First-principles data

crystal  system  method  remark  Rh 3d5/2 binding energy (referenced to the Fermi level, calibrated to one measured line) [eV]  Rh 3d5/2 CLS relative to the substrate component [eV]  ΔBE_initial(Rh 3d5/2) vs. substrate peak [eV]  Rh 3d5/2 core-level shift from the substrate line (final-state part only) [eV]
bare (111)-oriented rhodium surface  surface Rh atom (bonded to 9 Rh, and to Zr of the adsorbate; 0.1 Å below the adsorbate-free surface's top heavy atom) beside intact adsorbed ZrCl4, surface coverage 1.01 nm⁻²  r2SCAN ΔSCF on r2SCAN+rVV10 geometries  its lab check passed, but had no case like this  307.12  -0.10  -0.49  0.39